Computed values

1. Sn-doped InP (F-43m, 7.3×10²⁰ cm⁻³, 3.7% of In sites substituted), regular array of uncharged dopant atoms, r2SCAN+rVV10-optimized cell of the undoped host, spin-orbit effects omitted: HSE06 on r2SCAN geometries (remark: not checked against measurements; the Fermi level is uncertain; the sampled k-points may miss some valleys) EF − EC 1.125 eV
2. heavily doped InGaZnO4 (R3m) in which 3.1×10²¹ zirconium atoms per cm³ replace 25% of the indium atoms, layered Ga/Zn ordering, periodically repeated neutral impurities, r2SCAN lattice of the pure host crystal, spin-orbit coupling not included: TASK on r2SCAN geometries (remark: not checked against measurements) EF relative to the CB edge (undoped host, equal number of excess electrons, jellium countercharge) 1.933 eV
3. ZnO (P63mc) with Si on 6.25% of the Zn sites (2.6×10²¹ cm⁻³), periodic array of neutral dopants, at the undoped r2SCAN lattice, no spin-orbit coupling: r²SCAN (remark: not checked against measurements) Fermi level relative to the conduction band minimum in the rigid-band model of the undoped host with the same number of electrons 2.400 eV, density of states at the Fermi energy for a rigid-band model of the pristine host with equal electron density 5.1e+21 per eV per cm³
4. GaAs (F-43m) with a substitutional selenium concentration of 1.4×10²¹ cm⁻³ (6.25% of the arsenic sublattice), neutral dopants in a periodic supercell, undoped r2SCAN lattice parameters, without SOC: r²SCAN (remark: not checked against measurements; the Fermi level is uncertain; the sampled k-points may miss some valleys) EF − EC 0.921 eV
5. Si3Ge (P-4m2) with As on 3.12% of the Ge sites (3.8×10²⁰ cm⁻³), ordered alloy, periodic array of neutral dopants, at the undoped r2SCAN lattice, no spin-orbit coupling: HSE06 on r2SCAN geometries (remark: not checked against measurements) Fermi level relative to the conduction band minimum in the rigid-band model of the undoped host with the same number of electrons 0.297 eV, density of states at the Fermi energy for a rigid-band model of the pristine host with equal electron density 3e+21 per eV per cm³
6. 3C-SiC (space group F-43m) doped with 1.8×10²¹ cm⁻³ Bi occupying 3.7% of the Si sites, neutral dopants in a periodic supercell, undoped r2SCAN lattice parameters, without SOC: HSE06 on r2SCAN geometries (remark: not checked against measurements) EF − EC 0.728 eV
7. diamond-structure Ge (Fd-3m) in which Bi replaces 0.463% of the atoms (N_Bi = 2.0×10²⁰ cm⁻³), neutral dopants arranged periodically, fixed undoped r2SCAN cell, without spin-orbit interaction, Ec evaluated at L: r²SCAN (remark: not checked against measurements) Fermi level relative to the conduction band minimum in the rigid-band model of the undoped host with the same number of electrons 0.211 eV, density of states at the Fermi energy for a rigid-band model of the pristine host with equal electron density 1.6e+21 per eV per cm³
8. In2O3 (cubic, Ia-3) with 6.25% Nb occupancy of the In sublattice (1.9×10²¹ cm⁻³), neutral dopants periodically arranged on sites of symmetry 2 with 6-fold oxygen coordination, undoped lattice constants from r2SCAN, SOC omitted: HSE06 on r2SCAN geometries (remark: not checked against measurements; another form is close in energy, and other methods may prefer it; the Fermi level is uncertain) EF − EC 1.613 eV
9. Si3Ge (P-4m2) with Bi on 12.5% of the Ge sites (1.5×10²¹ cm⁻³), ordered alloy, periodic array of neutral dopants, at the undoped r2SCAN lattice, no spin-orbit coupling: r²SCAN (remark: not checked against measurements; the Fermi level is uncertain; the sampled k-points may miss some valleys) EF − EC 0.724 eV
10. P6_3mc ZnO with a substitutional Sb_Zn concentration of 8.8×10²⁰ cm⁻³ (2.08% of Zn sites), regular array of uncharged dopant atoms, r2SCAN-optimized cell of the undoped host, site point group 3m, spin-orbit effects omitted: r²SCAN (remark: not checked against measurements; another form is close in energy, and other methods may prefer it) EF − EC 0.784 eV
11. 3C-SiC (space group F-43m) doped with 1.5×10²¹ cm⁻³ P occupying 3.12% of the Si sites, neutral dopants in a periodic supercell, undoped r2SCAN lattice parameters, without SOC: TASK on r2SCAN geometries (remark: not checked against measurements) EF relative to the CB edge (undoped host, equal number of excess electrons, jellium countercharge) 0.691 eV
12. N-doped 4H-SiC (P6₃mc, 1.3×10²¹ cm⁻³, 2.78% of C sites substituted), periodic neutral impurity centers of 3m symmetry, hexagonal site with a first shell of 4 Si, pristine r2SCAN lattice vectors, non-SOC calculation: HSE06 on r2SCAN geometries (remark: not checked against measurements; another form is close in energy, and other methods may prefer it) Fermi level relative to the conduction band minimum in the rigid-band model of the undoped host with the same number of electrons 0.377 eV, density of states at the Fermi energy for a rigid-band model of the pristine host with equal electron density 7.6e+21 per eV per cm³
13. 3C-SiC (space group F-43m) doped with 3.0×10²¹ cm⁻³ N occupying 6.25% of the C sites, neutral dopants in a periodic supercell, undoped r2SCAN lattice parameters, without SOC: r²SCAN (remark: not checked against measurements) EF relative to the CB edge (undoped host, equal number of excess electrons, jellium countercharge) 0.963 eV
14. InAs (F-43m) with Si on 3.12% of the In sites (5.6×10²⁰ cm⁻³), periodic array of neutral dopants, at the undoped r2SCAN+rVV10 lattice, no spin-orbit coupling: TASK on r2SCAN geometries (remark: not checked against measurements; the sampled k-points may miss some valleys) EF relative to the CB edge (undoped host, equal number of excess electrons, jellium countercharge) 1.258 eV
15. Bi-doped SiGe (F-43m, 2.2×10²⁰ cm⁻³, 0.926% of Si sites substituted), ordered alloy, periodic dopants in charge state q = 0, undoped lattice parameters from r2SCAN, w/o SOC: r²SCAN (remark: not checked against measurements) Fermi level relative to the conduction band minimum in the rigid-band model of the undoped host with the same number of electrons 0.105 eV, density of states at the Fermi energy for a rigid-band model of the pristine host with equal electron density 3.1e+21 per eV per cm³
16. F-43m 3C-SiC with 1.56% Sb occupancy of the C site (7.6×10²⁰ cm⁻³), neutral dopants in a periodic supercell, undoped r2SCAN lattice parameters, without SOC: HSE06 on r2SCAN geometries (remark: not checked against measurements) EF relative to the CB edge (undoped host, equal number of excess electrons, jellium countercharge) 0.436 eV
17. monoclinic β-Ga2O3 (C2/m) with 1.67% of the Ga atoms replaced by Si (6.3×10²⁰ cm⁻³), neutral impurity under periodic boundary conditions, site surrounded by 4 O, cell held at the undoped r2SCAN lattice, without spin-orbit coupling: TASK on r2SCAN geometries (remark: not checked against measurements) EF − EC 0.770 eV
18. P6_3mc GaN with a substitutional S_N concentration of 9.2×10²⁰ cm⁻³ (2.08% of N sites), neutral dopants in a periodic supercell, undoped r2SCAN lattice parameters, without SOC: TASK on r2SCAN geometries (remark: not checked against measurements) Fermi level relative to the conduction band minimum in the rigid-band model of the undoped host with the same number of electrons 1.155 eV, density of states at the Fermi energy for a rigid-band model of the pristine host with equal electron density 1.6e+21 per eV per cm³
19. InGaZnO4 (R3m) with Sn on 25% of the In sites (3.1×10²¹ cm⁻³), crystal with Ga and Zn in separate layers, periodic array of neutral dopants, at the undoped r2SCAN lattice, no spin-orbit coupling: r²SCAN (remark: not checked against measurements) Fermi level relative to the conduction band minimum in the rigid-band model of the undoped host with the same number of electrons 1.979 eV, density of states at the Fermi energy for a rigid-band model of the pristine host with equal electron density 3.4e+21 per eV per cm³
20. Te-doped InP (F-43m, 3.1×10²⁰ cm⁻³, 1.56% of P sites substituted), regular array of uncharged dopant atoms, r2SCAN+rVV10-optimized cell of the undoped host, spin-orbit effects omitted: TASK on r2SCAN geometries (remark: not checked against measurements) Fermi level relative to the conduction band minimum in the rigid-band model of the undoped host with the same number of electrons 0.641 eV, density of states at the Fermi energy for a rigid-band model of the pristine host with equal electron density 2.7e+21 per eV per cm³
21. monoclinic β-Ga2O3 (C2/m) with 1.67% of the O atoms replaced by H (9.5×10²⁰ cm⁻³), neutral dopants periodically arranged on Cs sites adjoining 3 Ga (including 1 tetrahedral), undoped lattice constants from r2SCAN, SOC omitted: TASK on r2SCAN geometries (remark: not checked against measurements; another form is close in energy, and other methods may prefer it) EF relative to the CB edge (undoped host, equal number of excess electrons, jellium countercharge) 0.976 eV
22. P63mc phase of ZnO incorporating 2.6×10²¹ Lu atoms per cm³ in place of 6.25% of its Zn atoms, neutral dopants in a periodic supercell, undoped r2SCAN lattice parameters, without SOC: r²SCAN (remark: not checked against measurements) Fermi level relative to the conduction band minimum in the rigid-band model of the undoped host with the same number of electrons 1.769 eV, density of states at the Fermi energy for a rigid-band model of the pristine host with equal electron density 3.3e+21 per eV per cm³
23. cubic In2O3 (space group Ia-3) in which Sb replaces 3.12% of the In atoms (9.5×10²⁰ cm⁻³), neutral dopants periodically arranged on sites of symmetry -3 with 6-fold oxygen coordination, undoped lattice constants from r2SCAN, SOC omitted: LAK on r2SCAN geometries (remark: not checked against measurements; another form is close in energy, and other methods may prefer it; the Fermi level is uncertain) EF − EC 1.650 eV
24. In2O3 (cubic, Ia-3) with 6.25% Sn occupancy of the In sublattice (1.9×10²¹ cm⁻³), neutral dopants periodically arranged on sites of symmetry -3 with 6-fold oxygen coordination, undoped lattice constants from r2SCAN, SOC omitted: r²SCAN (remark: not checked against measurements; another form is close in energy, and other methods may prefer it) EF − EC 1.703 eV